When Sr2MgIn3 (Fmmm) is calculated with r²SCAN+rVV10, the formation energy is -0.5 eV per atom.